Calculated properties

A Zn atom (bonded to 4 O; 2.34 Å from the defect) at interstitial H (charge -1; as H on metal; nearest metals Ga at 1.7 Å, Zn at 1.8 Å, Zn at 2.3 Å, Ga at 2.4 Å and Ga at 3.5 Å) in amorphous mixed oxide of indium, gallium and zinc in the atomic proportions 1:1:2 was studied in r2SCAN (remark: such values missed their lab check; a learned potential made the glass; usually not the lowest form at this charge), where its electric quadrupole interaction constant C_Q(⁶⁷Zn) equals -17.3 MHz and its quadrupolar asymmetry parameter ηQ equals 0.48.

A Zn atom (bonded to 4 O; 3.25 Å from the defect) at an O vacancy holding one H (charge +1; as H on metal; the missing O was bonded to 1 Ga and 2 Zn; nearest metals Ga at 1.8 Å, Zn at 1.9 Å, Zn at 2.4 Å, Zn at 3.3 Å and Zn at 3.6 Å) in amorphous Ga-Zn oxide (Ga:Zn = 1:5) was studied in LAK on r2SCAN geometries (remark: such values missed their lab check; a learned potential made the glass; the sign means little, as η is near 1), where its electric quadrupole interaction constant C_Q(⁶⁷Zn) equals -25.9 MHz.

A Zn atom (bonded to 4 O; 3.61 Å from the defect) at interstitial H (charge -1; as a hydroxyl; nearest metals Ga at 2.3 Å, Ga at 2.5 Å, Ga at 2.5 Å, Zn at 3.0 Å and Zn at 3.5 Å) in non-crystalline Ga-Zn oxide of metal composition Ga:Zn = 1:2 was studied in LAK on r2SCAN geometries (remark: such values missed their lab check; a learned potential made the glass; metals trap two of the electrons, and in HSE06 such forms are almost never as stable as charge +1), where its electric quadrupole interaction constant C_Q(⁶⁷Zn) equals -13.9 MHz.

A Zn atom (bonded to 4 O; 3.07 Å from the defect) at interstitial H (charge -1; as a hydroxyl; nearest metals Zn at 2.2 Å, In at 2.5 Å, Zn at 2.5 Å, Zn at 2.6 Å and Zn at 2.7 Å) in non-crystalline In-Zn oxide of metal composition In:Zn = 1:2 was studied in r2SCAN (remark: such values missed their lab check; a learned potential made the glass; it may ionize in a larger cell; metals trap two of the electrons, and in HSE06 such forms are almost never as stable as charge +1; includes a lasting rearrangement of the glass), where its electric quadrupole interaction constant C_Q(⁶⁷Zn) equals -16.0 MHz and its quadrupolar asymmetry parameter ηQ equals 0.50.